First-principles data

Task: estimate the DD-RSH-CAM result for GeFBr in C2/m, No. 12.
Answer: calculated band gap 4.60 eV

Task: estimate the r²SCAN result for Cd$_{2}$Pb$_{2}$ZnSe$_{5}$ in R3m, No. 160.
Answer: calculated band gap 0.86 eV

Task: estimate the optB86b-vdW result for ScIr$_{2}$AgB$_{2}$ in Cmmm, No. 65.
Answer: calculated band gap 0.00 eV

Task: estimate the HSE06 result for AgTl$_{3}$P$_{2}$Se$_{2}$ in P-4m2, No. 115 (cell parameters taken from AgIn$_{3}$P$_{2}$Se$_{2}$) (remark: doubtful: the run may have ended in a false, metastable or unconverged electronic or spin state).
Answer: calculated band gap 0.16 eV

Q: What does r²SCAN give for Pb2Zn2SSe3 in Pm (remark: doubtful: it relaxed to a cell whose proportions differ from the given one's by over 8%)?
A: The calculated band gap is 1.02 eV.

Q: What does HSEsol give for V$_{2}$Ga in I4/mmm, No. 139 (cell parameters taken from V$_{2}$Al)?
A: The calculated band gap is 0.00 eV.

Q: What does r²SCAN give for LaAgGa$_{2}$Al in Imm2, No. 44?
A: The calculated band gap is 0.00 eV.

Q: What does HSE06 give for ZrNbAl$_{4}$ in F-43m, No. 216 ((001) in-plane biaxial strain of +1%, no out-of-plane cell relaxation)?
A: The calculated band gap is 0.00 eV.

Task: estimate the HSE06 result for BaRaCaWO$_{6}$ in F-43m, No. 216.
Answer: calculated band gap 4.27 eV

Q: What does PBEsol give for GaAlBP$_{3}$ in P3m1, No. 156 (P = 8 GPa)?
A: The calculated band gap is 0.48 eV.

Task: estimate the AM05 result for HfTaCSb in P6$_{3}$mc, No. 186.
Answer: calculated band gap 0.00 eV

Task: estimate the r2SCAN+rVV10 result for CBiO$_{3}$ in R-3m, No. 166.
Answer: calculated band gap 2.04 eV

Q: What does HSE06 give for CaMoN2 in P63/mmc?
A: The calculated band gap is 0.44 eV.

Task: estimate the HSE06 result for Sn$_{3}$GeO$_{8}$ in P-4m2, No. 115 (P = 2.5 GPa).
Answer: calculated band gap 3.03 eV

Q: What does GW (G0W0 from HSE06) give for GaSb2BP4 in Pm?
A: The calculated band gap is 1.65 eV.

Q: What does revPBE0 give for LiCuInAlTe$_{2}$S$_{2}$ in P1, No. 1?
A: The calculated band gap is 2.96 eV.